Calculated properties

Crystal & Symmetry & Case & Functional & Remark & Result \\
\hline
PtCo$_{4}$Si$_{5}$ & P4/m & - & HISS & - & magnetic moment 0.32 μB/atom \\
Sc6P4SeS & C2 & - & PET-MAD-S 1.6 (machine-learned potential) & - & shear modulus (Hill average) 62.40 GPa; Young's modulus (Hill average) 151.8 GPa; Poisson's ratio (Hill average) 0.217; longitudinal speed of sound in a polycrystal 6.824 km/s; transverse speed of sound in a polycrystal 4.104 km/s; elastic Debye temperature 507.8 K \\
ZrTlAg$_{3}$S$_{4}$ & P$\bar{4}$3m & +1% (001) biaxial strain, out-of-plane dimension fixed & r2SCAN & - & theoretical band gap 2.19 eV \\
Zn$_{4}$SnSe$_{4}$Te & R3m & - & HSE06 & - & theoretical band gap 0.00 eV \\
HfSrP$_{2}$O$_{8}$ & P$\bar{3}$ & - & MACE-MPA-0 (machine-learned potential) & without LO-TO splitting & highest zone-center phonon 1148 cm-1 \\
Ta$_{5}$Sc & Cmmm & 1 GPa & PET-OMAD-S (machine-learned potential) & - & volume 18.0 Å³/atom \\
AgNa$_{2}$TlO$_{2}$ & I4/mmm & - & MACE-MPA-0 (machine-learned potential) & - & bulk modulus 38 GPa \\
AgCsGeF$_{6}$ & P312 & - & PBEsol & - & electron effective mass 0.63 m_e \\
Cd$_{3}$Pb$_{2}$SeTe$_{4}$ & Cm & - & PET-MAD-S 1.6 (machine-learned potential) & - & formation energy -0.49 eV/atom \\
Pt$_{2}$W$_{3}$ & P6$_{3}$/mmc & - & PBEsol & doubtful: the cell is unstable against strain in DFT & elastic constant C11 212.4 GPa; elastic constant C12 300.7 GPa; elastic constant C13 183.6 GPa; elastic constant C33 342.1 GPa; elastic constant C44 70.93 GPa \\
HgGeTeO$_{6}$ & P312 & - & HSE06 & - & theoretical band gap 2.33 eV \\
GaAlTe$_{2}$ & Cm & -3% equibiaxial strain in (001) & rVV10 & doubtful & electron effective mass 0.25 m_e \\
SnNiIr$_{2}$ & P4/mmm & - & PBEsol & without LO-TO splitting & highest zone-center phonon 224 cm-1 \\
BaAgSbO4 & P-42c & - & SevenNet-0+D3(BJ) (machine-learned potential) & - & lowest optical phonon at the zone centre (negative if imaginary) 17.29 cm⁻¹ \\
Cr$_{2}$WTaC$_{4}$ & C2/m & - & HSE06 & - & density of states within about 0.2 eV of the Fermi level 0.186 states/eV per atom; spin polarisation near the Fermi level -40.80 %; largest spin moment on one atom 2.510 μB \\
BaCa2OP2Sr & I4mm, #107 & - & MACE-MPA-0+D3(BJ) (machine-learned potential) & - & bulk modulus 60 GPa \\
TaZrSc$_{2}$N$_{4}$ & P2/m & uniaxial [001] strain of +0.75% & LDA & - & density of states within about 0.2 eV of the Fermi level 0.282 states/eV per atom \\
ZnKN$_{3}$O$_{6}$ & R3 & - & CAM-B3LYP & - & theoretical smallest direct gap 7.581 eV \\
SnSb$_{3}$ & Pmm2 & - & WC & - & density of states within about 0.2 eV of the Fermi level 0.378 states/eV per atom \\
Al$_{5}$NiRh$_{4}$ & P4/mmm & - & MS1 & doubtful: it includes the strain energy of another functional's geometry & formation energy -1.11 eV/atom \\
YIrH6 & R-3m & - & rSCAN & - & theoretical band gap 2.39 eV \\
AgNi & Pmma & - & PBEsol & without LO-TO splitting & highest zone-center phonon 232 cm-1 \\
Zn$_{6}$PdTi & C2/m & - & PET-OMAD-S (machine-learned potential) & without LO-TO splitting & highest zone-center phonon 259 cm-1 \\
Cu$_{6}$Ca$_{2}$P$_{5}$ & I4/mmm & - & optB88-vdW & - & density of states within about 0.4 eV of the Fermi level 0.205 states/eV per atom \\